Compound, Symmetry, Method, Remark, Result, lab value
GeMoN2S, P3m1, r²SCAN+rVV10, -, volume 13.3 A^3/atom, -
intermetallic BaNiBi3, P6_3/mmc, DFT (r2SCAN), -, volume 30.3 A^3/atom, -
Cr2KSbO6, P6_3/m, DFT (r2SCAN), -, computed smallest valence-to-conduction band separation at the same k-point 3.01 eV, -
V3O7, P63/m, PBE+U, the magnetic order is undecided, largest site-resolved magnetic moment 0.29 μ_B; net magnetization 0.07 T; abs((N_↑ − N_↓)/(N_↑ + N_↓)) at E_F 100 %; min(E_non-FM) − E_FM 1 meV per magnetic atom, -
B2O3, I2_13, DFT-PBE, -, magnetization M 0.00 μ_B/atom, -
cubic Rb2Te, -, DFT (r2SCAN), -, volume 52.1 A^3/atom, -
Fe3Cr3O8, R-3m, DFT (r2SCAN), -, density ρ 5.14 g/cm^3; E_hull (compound itself excluded from the hull) 15 meV per atom; cohesive energy (E_coh) 5.38 eV atom⁻¹; Fermi-level density of states 0.64 per eV per atom, -
CsSrTaO4 (cesium strontium tantalum oxide), Cmcm, hybrid DFT (HSE06), -, computed energy band gap 4.20 eV, -
SrBeB2C, Pnma, DFT (r2SCAN), -, volume 10.9 A^3/atom, -
HfSr2GeO6, C2/m, HSE06+D3, -, computed smallest valence-to-conduction band separation at the same k-point 6.64 eV; density ρ 7.24 g/cm^3, -
tetragonal CoLa2O4, I4/mmm, r²SCAN+U, -, formation energy per atom -3.02 eV atom⁻¹, -
Sr2MgUO6, C2/m, DFT (r2SCAN), -, magnetization M 0.00 μ_B/atom, -
Sc2RuB6 (scandium ruthenium boride), P2/m, DFT-PBE, -, volume 9.7 A^3/atom, -
NiSe (nickel selenide), P4/nmm, r²SCAN+rVV10, -, formation energy per atom -0.26 eV atom⁻¹, NiSe (phase not stated): formation enthalpy = -74.9 kJ/mol (298 K)
GdTaGe (gadolinium tantalum germanide), P4/nmm, DFT (r2SCAN), -, shear elastic modulus 60 GPa; tensile modulus 151 GPa, -
EuCuP (europium copper phosphide), P6_3/mmc, "r²SCAN+U, with Eu²⁺ and U = 5 eV", -, lowest-lying empty 4f level position calculated with r2SCAN + Hubbard U 8.8 eV; energy position of the topmost occupied 4f state from r²SCAN+U -1.3 eV, -